Computed values

compound; case; functional; remark; mixing enthalpy ΔH_mix with respect to TiMoSe4 and TiMoTe4 in the same 2D structure [meV/atom]
MoSeTe3Ti; two-dimensional crystal; MACE-MPA-0 (machine-learned potential); doubtful: it relaxed to a cell whose proportions differ from the given one's by over 8%; 13.31